We ran r²SCAN on LuInSe2 (space group R-3m) and found that its high-frequency dielectric constant ε∞ (r2SCAN) is 8.70.
When VZn2N3 (space group #36) is calculated with r²SCAN, the high-frequency dielectric constant ε∞ (r2SCAN) is 8.08.